Calculated properties

[a mean-field microkinetic model on rev-vdW-DF2 (worse than guessing on published processes)] thermal ALD cycle Co(CO)₃(NO) → purge → SiHCl₃ → purge → H₂ → purge for CoSi₂ on the Co/Si-terminated (110) surface of CoSi₂, doses: 10 Pa for 2 s then 100 Pa for 10 s then 100 Pa for 10 s, with 5 s purges (remark: this model missed its lab check; the model has no sink for the precursor's carbon, so any that stays limits growth; some by-products' volatility is assumed; saturation is unsure, as dense layers rebuild the surface; no growth of CoSi2, with solid Si3N4 favoured; that may be false, as this functional puts deposition too far uphill; not yet steady): net Co GPC at 100 °C = 0.00 atoms/nm², net Si GPC at 100 °C = 0.00 atoms/nm²
[a mean-field microkinetic model on RPBE//rev-vdW-DF2 (worse than guessing on published processes)] Co thermal ALD on Co(0001) with Co(CO)₃(NO) as the precursor and CH₃CH₂OH as the co-reactant, doses: 10 Pa for 2 s then 100 Pa for 10 s, with 5 s purges (remark: this model missed its lab check; the model has no sink for the precursor's carbon, so any that stays limits growth; unlimited, CVD-like growth from an endless supply of gas): net Co GPC at 400 °C = 65 atoms/nm²